DFT results

Within PET-OMAD-S+D3(BJ) (machine-learned potential), AgLiCdSiSe3S in P1 is found to have a S-wave velocity of the polycrystalline material of 1.758 km s⁻¹ and a Debye temperature derived from elastic moduli of 209.6 K.

Rh4Co in C2/m was studied in PBEsol, where its density of states within about 0.4 eV of the Fermi energy equals 1.333 states/eV per atom, its spin polarization around the Fermi energy equals -6.40 %, its Hill shear modulus equals 162.6 GPa, its Young's modulus E in the Hill approximation equals 408.3 GPa, its highest spin moment of any atom equals 1.708 μ_B and its Poisson's ratio (Hill) equals 0.255.

Within HSE06, Cs4Mg2SnSi in Amm2 is found to have a ΔE_f of -0.05 eV/atom.

Within r²SCAN+SOC, the Ca3PdIn3Ge2 (10-10) surface in P-62m (t_film = 6.3 Å) (remark: doubtful: it includes the strain energy of another functional's geometry) is found to have a surface formation energy of 1.02 J/m2.